DFT results

C-substituted GaAlAs₂ (P-4m2, 3.12% of Ga atoms replaced, dopant density 3.4×10²⁰ cm⁻³), ordered alloy, periodically repeated neutral dopants, lattice constants fixed at the undoped r2SCAN values, no SOC by TASK on r²SCAN geometries (remark: not checked against measurements) => energy separation of the Γ valley from the lowest conduction band minimum in the undoped crystal 0.161 eV, height of the conduction valley at 0.94 of the Γ-to-M distance above the conduction band minimum in the pristine host 0.354 eV